Computed values

crystal; system; functional; remark; transition-state energy (relative to the separated reactants) [eV]; activation barrier (from the adsorbed state) [eV]
Ru (0001), bare; "reaction [C6H5O]* + Hf(NMe2)4 → NMe2* + [C6H5O]Hf(NMe2)3* (Hf(NMe2)4 = tetrakis(dimethylamido)hafnium) at a full inhibitor layer of phenol (bound by phenol → C6H5O* + ½ H2; 2.5 per nm²), less one molecule per cell,, 1.57 nm² cell"; optB88-vdW//r²SCAN+rVV10; "not checked against measurements; an unconfirmed saddle"; -0.17; 1.03